Computed values

* trigonal Al₂CuNi₃Hf₂ in P3m1, (112̄0) surface, 8.2 Å film: r2SCAN+rVV10 WF 4.47 eV
* cubic SnNiNb in F4̄3m, (110) surface, 8.4 Å film: r2SCAN+rVV10 WF 4.83 eV